Simulation summary

Calculations on a neutral He interstitial in Ir3B2 (Fdd2) (30-atom cell, Ir-rich) with r2SCAN yield an energy of formation of 3.89 eV.

With HSE06, we obtain for a neutral In vacancy (site 1 of 3) in In3Ga2N5 (R3m) (30-atom cell, from the pure elements) (remark: doubtful: it includes the strain energy of another functional's geometry) an energy of formation of 6.24 eV.

Calculations on a neutral Cu vacancy (4-fold site) in Cu3Ti3S8 (R-3m) (28-atom supercell, referenced to the pure elements) with PET-OMAD-S (machine-learned potential) yield an energy of formation of 1.01 eV.

Calculations on a neutral Ni vacancy (4-fold site) in IrNi3La2Ge4 (P4mm) (30-atom supercell, referenced to the pure elements) with PBEsol yield an energy of formation of 0.98 eV.

Calculations on a neutral In vacancy (site 3 of 4) in Ga3In4P2As5 (R3m) (42-atom supercell, referenced to the pure elements) with SCAN+rVV10 (remark: doubtful: it includes the strain energy of another functional's geometry) yield an energy of formation of 3.09 eV.

With PBEsol+D3(BJ), we obtain for a neutral native Bi interstitial in BiAuAs (P2_13) (24-atom supercell, referenced to the pure elements) (remark: doubtful: it includes the strain energy of another functional's geometry) an energy of formation of 1.16 eV.

Calculations on a neutral Ga-on-In antisite defect in AlGaInSb3 (Cm) (36-atom supercell, referenced to the pure elements) with r2SCAN yield an energy of formation of 0.08 eV.

With LAK, we obtain for a neutral O vacancy (site 4 of 6) in Rb3VCO8 (Cm) (26-atom cell, from the pure elements) (remark: doubtful: it includes the strain energy of another functional's geometry) an energy of formation of 4.65 eV.

With PBEsol, we obtain for a neutral Ru-on-Nb antisite defect in Ru2NbZr (Fm-3m) (32-atom supercell, referenced to the pure elements) an energy of formation of 0.69 eV.

Calculations on a neutral Pd vacancy (4-fold site) in Ga4Pd3IrY2 (P-4m2) (30-atom supercell, referenced to the pure elements) with TM (remark: doubtful: it includes the strain energy of another functional's geometry) yield an energy of formation of 1.65 eV.

Calculations on a neutral Ca vacancy (site 1 of 4) in PtRhCa6 (Amm2) (24-atom supercell, referenced to the pure elements) with r2SCAN yield an energy of formation of 2.05 eV.

With PET-MAD-S 1.6 (machine-learned potential), we obtain for a neutral Ti vacancy in PtMo2Ti (P4_2/mmc) (32-atom supercell, referenced to the pure elements) an energy of formation of 2.88 eV.